DFT results

Compound, Symmetry, Theory, Worst-axis ρ0λ [×10⁻¹⁶ Ω m²]
Ca3RhZn3, C2/m, DFT (r2SCAN), 30.1